Calculated properties

Within PET-OMAD-S (machine-learned potential), Ga4P3N in P-43m is found to have a mixing energy relative to GaN and GaP in the F-43m structure of 131.6 meV/atom. Ga4PN3 in P-43m, No. 215 was studied in DFT-PBEsol (remark: doubtful: it includes the strain energy of another functional's geometry), where its mixing energy relative to GaN and GaP in the F-43m structure equals 201.5 meV/atom.